an As vacancy near the interface of HfO2 on Ga-terminated GaAs(001), 7.6 Å into the GaAs from interface 1, the upper cation-terminated (001) face of GaAs against HfO2, at a site bonded to 4 Ga / HSE06 (remark: one site in one model; one charge is only metastable; this method missed its lab check) / vertical CTL from q = +3 to q = +2 with respect to the GaAs VBM 0.42 eV / structural relaxation energy after vertical charging, q = +3 to q = +2 0.43 eV / vertical CTL from q = +2 to q = +3 with respect to the GaAs VBM -0.50 eV / structural relaxation energy after vertical charging, q = +2 to q = +3 0.49 eV / configuration coordinate displacement ΔQ for the +3/+2 transition 5.1 amu^½ Å
Ga vacancy near the interface of Al2O3 on the Ga-terminated surface of GaAs(001), 3.2 Å into the GaAs from interface 1, the upper cation-terminated (001) face of GaAs against Al2O3, at a site bonded to 4 As / HSE06 (remark: one site in one model; a metastable level; includes a wider rearrangement of the stack; the defect moves or rebonds away from this site; not converged with the cell's size; this method missed its lab check; includes rebonding) / vertical CTL from q = 0 to q = +1 with respect to the GaAs VBM 0.41 eV / structural relaxation energy after vertical charging, q = 0 to q = +1 0.80 eV / configuration coordinate displacement ΔQ for the +1/0 transition 15.3 amu^½ Å